Sc4PdNi3 in R-3m, (10-10) slab, 3.9 Å film by r2SCAN+rVV10 => electronic DOS in a window of about ±0.2 eV centered on the Fermi energy 0.752 states/eV per atom